Calculated properties

Si, point defect Cd_i, charge +1, spin 1/2, about Td symmetry, nucleus: Si with 4 Si at 2.35 Å, 9.73 Å from the atom with the most spin, mean of 12 alike by PBEsol on HSE06 geometries (remark: this charge is never the stable one; probably depends on the cell's size) -> Voronoi spin population of the atom 0.005 electrons
monoclinic HfO2 [P21/c, #14], point defect La_Hf, charge 0, spin 1/2, about C1 symmetry, nucleus: Hf with 7 O at 2.02 to 2.46 Å, 2.04 Å from the atom with the most spin by HSE -> Voronoi spin population of the atom -0.014 electrons, s-orbital spin population in the atom's PAW sphere -0.001 electrons, p-orbital spin population in the atom's PAW sphere -0.001 electrons, d-orbital spin population in the atom's PAW sphere -0.014 electrons
4H-SiC, point defect C_i, 4H polytype, charge 0, spin 1, about Cs symmetry, nucleus: Si with 4 C at 1.78 to 1.88 Å, 1.78 Å from the atom with the most spin, mean of 2 alike by r2SCAN on HSE06 geometries -> Voronoi spin population of the atom 0.046 electrons
rutile SnO2 [P42/mnm], vacancy of Sn, charge -1, spin 1/2, about C1 symmetry, nucleus: Sn with 6 O at 1.95 to 2.10 Å, 4.43 Å from the atom with the most spin by PBEsol on HSE06 geometries (remark: the state is in doubt) -> Voronoi spin population of the atom 0.000 electrons
InGaZnO4 [P2/m], W on In's site next to a vacancy of In, Ga and Zn ordered in rows, charge +2, spin 1, on the In site with 6 O at a mean 2.19 Å and the In site with 6 O at a mean 2.19 Å, about C2 symmetry, nucleus: W with 6 O at 1.80 to 2.07 Å, part of the defect, 5.2 Å from the atom with the most spin by PBEsol on HSE06 geometries -> Voronoi spin population of the atom -0.001 electrons
zinc-blende Si0.5Ge0.5, (V_Si–H_i) defect complex, an ordered alloy, charge -1, spin 1, about C3v symmetry, nucleus: Si with 4 Ge at 2.40 to 2.41 Å, 6.19 Å from the atom with the most spin, mean of 6 alike by PBEsol on HSE06 geometries -> Voronoi spin population of the atom 0.018 electrons
beta-Ga2O3 [C2/m], interstitial O next to interstitial O, charge -1, spin 1/2, about Ci symmetry, nucleus: O with 1 O at 1.30 Å and 1 Ga at 1.97 Å, part of the defect and with the most spin, mean of 2 alike by r2SCAN on HSE06 geometries (remark: this charge is never the stable one) -> Voronoi spin population of the atom 0.428 electrons
Si2N2O [Cmc21, #36], point defect V_N, charge -2, spin 1/2, about C1 symmetry, nucleus: Si with 1 O at 1.69 Å, 2 N at 1.77 to 1.80 Å and 1 Si at 2.37 Å, 2.37 Å from the atom with the most spin by r2SCAN on HSE06 geometries -> Voronoi spin population of the atom 0.173 electrons
β-Si3N4 [P63/m, #176], point defect O_N, charge -2, spin 1/2, on the N site with 3 Si at a mean 1.74 Å, about C1 symmetry, nucleus: Si with 4 N at 1.71 to 1.74 Å, 5.1 Å from the atom with the most spin by DD-PBE0 on HSE06 geometries (remark: this charge is never the stable one) -> Voronoi spin population of the atom 0.007 electrons
α-quartz SiO2 [P3221], As on Si's site next to interstitial H, charge +1, spin 1/2, about C1 symmetry, nucleus: Si with 4 O at 1.60 to 1.65 Å, 3.19 Å from the atom with the most spin by HSE (remark: this charge is never the stable one) -> Voronoi spin population of the atom 0.005 electrons, s-orbital spin population in the atom's PAW sphere 0.002 electrons, p-orbital spin population in the atom's PAW sphere 0.003 electrons, d-orbital spin population in the atom's PAW sphere 0.001 electrons
ordered Hf0.5Zr0.5O2 [Pc, #7], point defect Sb_Hf, polar orthorhombic phase, Hf and Zr in alternate (001) planes, charge -2, spin 1/2, about C1 symmetry, nucleus: Zr with 7 O at 2.08 to 2.29 Å, 3.33 Å from the atom with the most spin by PBEsol on HSE06 geometries (remark: this charge is never the stable one; a lower, rearranged state exists) -> Voronoi spin population of the atom 0.227 electrons
GaAs, (V_Ga–H_i) defect complex, charge -1, spin 1/2, about Cs symmetry, nucleus: As with 4 Ga at 2.45 to 2.47 Å, 4.15 Å from the atom with the most spin, mean of 2 alike by PBEsol on HSE06 geometries (remark: probably depends on the cell's size) -> Voronoi spin population of the atom 0.021 electrons
HfSiO4 [I41/amd, #141], (V_O–V_O) defect complex, charge -3, spin 1/2, about C1 symmetry, nucleus: Si with 4 O at 1.59 to 1.64 Å, 3.21 Å from the atom with the most spin by PBEsol on HSE06 geometries -> Voronoi spin population of the atom 0.006 electrons